{"compound": "amorphous 3:1:1 indium-gallium-zinc oxide", "system": "Zn atom (neighbours O at 1.93, 1.94 and 2.01 Å; H at 1.68 Å; nearest metal Zn at 3.03 Å; 1.68 Å from the defect) at an O vacancy holding one H (charge +1; as H on metal; the missing O was bonded to 2 In and 2 Zn; nearest metals Zn at 1.9 Å, Zn at 1.9 Å, In at 2.1 Å, In at 2.5 Å and Zn at 3.7 Å)", "method": "HSE06 on r2SCAN geometries", "remark": "such values missed their lab check; a learned potential made the glass", "⁶⁷Zn quadrupole coupling constant (C_Q) [MHz]": -8.9, "EFG tensor asymmetry": 0.57}
{"compound": "amorphous Ga-Zn oxide (Ga:Zn = 1:1)", "system": "Zn atom (bonded to 4 O; 1.84 Å from the defect) at an O vacancy (charge +2; the missing O was bonded to 4 Zn; nearest metals Zn at 1.8 Å, Zn at 2.1 Å, Zn at 2.4 Å, Zn at 2.5 Å and Ga at 3.0 Å)", "method": "DFT-r2SCAN", "remark": "such values missed their lab check; a learned potential made the glass", "⁶⁷Zn quadrupole coupling constant (C_Q) [MHz]": 23.8, "EFG tensor asymmetry": 0.57}